Calculated properties

aqueous [SnF5(OH)]²⁻, octahedral, singlet
functional: ωB97M-V/SMD//B3LYP-D4 with no outer waters
highest occupied MO energy: -10.761 eV
lowest unoccupied molecular orbital (LUMO) energy (state may be diffuse): 0.548 eV
solvation energy from a continuum solvent model: -845.0 kJ mol⁻¹
dipole moment about the center of mass: 2.64 D

aqueous [AlF2(H2O)4]⁺, octahedral, singlet
functional: ωB97M-V/SMD//B3LYP-D4 with no outer waters
highest occupied MO energy: -12.440 eV
lowest unoccupied molecular orbital (LUMO) energy (state may be diffuse): 0.395 eV
solvation energy from a continuum solvent model: -337.4 kJ mol⁻¹
dipole moment about the center of mass: 2.98 D